Calculated properties

| Crystal | Space group | System | Method | Density of states within about 0.2 eV of the Fermi level [states/eV per atom] |
|---|---|---|---|---|
| BaPRu(100) surface | No. 129 | thickness t = 8.1 Å | r2SCAN+rVV10 | 0.723 |